crystal & space group & method & result \\
\hline
Bi3AlSb2O11 & Pc & HSE06 & calculated E_g^dir 4.36 eV \\
CoMnN2 & No. 166 & r²SCAN+DMFT at 600 K, paramagnetic & DMFT local moment μ_loc (instantaneous) 3.331 μ_B; DMFT local moment m_loc on long timescales 3.10 μ_B; band gap of the paramagnetic state from DMFT 0.0 eV \\